Computed values

We ran DFT-r2SCAN on a substitutional indium impurity at the cadmium site (next to 4 Te) in rhombohedral Mg₂Cd₂SeTe₃ [R3m] (1 of 8 replaced) and found that its energy of substitution is 1.0 eV.
When a sheet of WMoSSe3 [P2/m] (1 layer) is calculated with HSE06+D3, the average distance from each atom to its closest neighbor is 2.451 angstrom, the geometric thickness (center to center of the outermost atoms) is 3.366 angstrom, the cell parameter a is 3.235 angstrom and the b is 5.600 angstrom.